Simulation summary

formula, space group, system, theory, remark, surface energy [J/m2]
HfRuBi, F-43m, (111) surface, r2SCAN, -, 1.34
Co2PdNb4S12, C2/m, "(40-1) surface, NM calculation", r2SCAN, -, 0.12
Ga3W(NO2)4(NO3)16, P1, (10-1) surface, r2SCAN+rVV10, perhaps lowered by a distortion, 0.20
CaHf3N4, R-3m, (01-18) surface, r2SCAN, -, 1.42
Y2PbO, P4/nmm, (001) surface, r2SCAN, -, 0.59
RbBaAg2Te4, I4mm, (118) surface, r2SCAN, -, 0.33
HfGe, Pnma, (001) surface, r2SCAN, -, 1.34
Hf4VN4, I4/m, (001) surface, r2SCAN, -, 1.68
CuInTe2, I-42d, (111) surface, r2SCAN+rVV10, may be polar, 0.56
AcN (actinium mononitride), P6_3mc, (11-20) surface, r2SCAN+rVV10, -, 0.88
InSn16(BF4)7F28, Cm, (001) surface, r2SCAN+rVV10, -, 0.19
CeCo2Si2, I4/mmm, (001) surface, r2SCAN, -, 1.61